DFT results

In5Ga2PSb6 (Cm), neutral Ga vacancy (site 1 of 2), 42-atom cell, from the pure elements; SevenNet-0 (machine-learned potential); defect formation energy: 1.36 eV
Cs2PdTe2 (Immm), (010) surface, 16.4 Å film; DFT-r2SCAN; surface energy: 0.34 J/m2
Pb4SnS3Se2 (Cm); BEEF-vdW (remark: doubtful: it includes the strain energy of another functional's geometry); energy of formation: -0.58 eV/atom
AuMnZn2 (No. 119), neutral Au vacancy (V_Au), 32-site supercell; DFT-PBEsol; mean outward shift of the defect site's first shell of neighbours: -0.073 Å; largest shift of a host atom: 0.124 Å
As2BaCa (11-20) surface (No. 187), 14.2 Å thick layer; DFT-HSE06; theoretical band gap: 0.25 eV
Al3Mn2Ni (101) surface (No. 123), 8.0 Å thick layer; DFT-PBEsol; net moment: 0.83 μB/atom
Al4GaY5 (No. 123); DFT-PBEsol (remark: without LO-TO splitting); top optical phonon: 238 cm-1
Hg8N4I3Cl (P-3m1); DFT-HSE06; theoretical band gap: 1.69 eV
melilite-type Ge2MnOS6Sr2, P substitutional on O (P_O), sublattice concentration 1/4; DFT-r2SCAN (remark: not the ground state; doubtful); net spin moment of the cell: 19 μB
CdO4Rb2Zn2 (110) surface (No. 12), 6.5 Å thick layer; DFT-HSE06; distance between the film's outermost nuclei: 6.313 Å; shortest distance between two atoms: 1.827 Å
K2MnF5 (P4/mmm); DFT-HSE06 (remark: not the ground state); shear modulus (Hill average): 8.66 GPa; Young's modulus (Hill average): 23.13 GPa; elastic constant C11: 40.57 GPa; elastic constant C12: 4.96 GPa; elastic constant C13: 10.85 GPa; elastic constant C44: 3.04 GPa
AuCuNi2 (110) surface (No. 99), 7.7 Å thick layer; DFT-HSE06 (remark: doubtful); work function: 4.37 eV
Co3Fe4Ni (No. 47); DFT-PBEsol; volume: 11.0 Å³/atom
CdF2 (110) surface (No. 136), 7.2 Å thick layer; DFT-PBEsol; ionization energy: 8.25 eV; vs experimental value: CdF2 (Fm-3m): ionisation energy 11.7 eV (photoemission threshold, UPS)
AlGeLaO5 (No. 15), N substitutional on O (N_O) (3-fold site), sublattice concentration 1/20; DFT-r2SCAN; net spin moment of the cell: 1 μB; largest spin moment on one atom: 0.664 μB
SrAu11Cu (P-1), neutral Cu-on-Au antisite (next to 8 Au and 2 Cu), 26-atom cell; r²SCAN+SOC (remark: doubtful); density of states within about 0.4 eV of the Fermi level: 0.257 states/eV per atom
CaPd4Bi2 (P42/mnm); r²SCAN-L; density of states within about 0.4 eV of the Fermi level: 0.534 states/eV per atom
BaPd2Bi3 (R-3m), neutral Pd vacancy (next to 6 Bi), 24-atom cell, from the pure elements; DFT (LDA) (remark: doubtful: it includes the strain energy of another functional's geometry); defect formation energy: 1.34 eV
W2CoPt (I4/mmm), (100) surface, 5.6 Å film; DFT-HSE06; theoretical band gap: 0.00 eV
Al3Cu2 (No. 164), As substitutional on Al (As_Al) (6-fold site), sublattice concentration 1/18; DFT (LDA) (remark: doubtful: it includes the strain energy of another functional's geometry); substitution energy: 0.94 eV
AgCdInSe3 (010) surface (No. 8), 4.3 Å thick layer; PBEsol+D3(BJ) (remark: doubtful: it includes the strain energy of another functional's geometry); surface energy: 0.54 J/m2
BaRhO6I (P312), (11-20) surface, 10.5 Å film; DFT-r2SCAN; ionization energy: 5.50 eV
CNVZr (No. 166); MACE-MPA-0 (machine-learned potential); energy of formation: -0.93 eV/atom
NdTe, slab cut parallel to the (001) plane, approx. thickness 10 Å, Mn instead of the outermost Nd; PBEsol+SOC; largest spin moment on one atom: 4.309 μB; largest orbital moment on one atom, in size: 3.072 μB
HfMoN6Ti4 (100) surface (No. 12), 4.5 Å thick layer; DFT-PBEsol; work function: 3.59 eV
Bi2PtRuTi2 (No. 122); DFT-HSE06; volume: 20.3 Å³/atom
Cu2Sc3Zn3 (No. 189), Ga substitutional on Zn (Ga_Zn), sublattice concentration 1/9; DFT-r2SCAN; substitution energy: -0.60 eV
LaMgZn (No. 157), Ga substitutional on Zn (Ga_Zn) (next to 6 La and 3 Mg), sublattice concentration 1/9; optB88-vdW; density of states within about 0.4 eV of the Fermi level: 0.847 states/eV per atom
CuAl2-type FeGe2, Ni substitutional on Fe (Ni_Fe), sublattice concentration 1/8; PET-OMat-S (machine-learned potential); substitution energy: -0.01 eV
Mn5Si3-type Si3Ti5, Sb substitutional on Si (Sb_Si), sublattice concentration 1/18; DFT-r2SCAN; lattice constant a: 7.475 Å; lattice constant c: 5.129 Å; mean distance from the doped site to its 11 nearest neighbours: 2.807 Å; change in volume per atom: 1.250 %
Cs2H6MnNa (No. 164); DFT-PBEsol; shear modulus (Hill average): 7.32 GPa; Young's modulus (Hill average): 18.16 GPa; elastic constant C11: 25.34 GPa; elastic constant C12: 9.26 GPa; elastic constant C13: -1.24 GPa; elastic constant C33: 40.94 GPa
TiNiAl2 (P3m1), (11-20) surface, 9.8 Å film; DFT-HSE06; theoretical band gap: 0.00 eV